Calculated properties

When trigonal Nb3TcB2As2 [P3m1, #156] is calculated with r²SCAN, the formation energy is -0.6 eV per atom.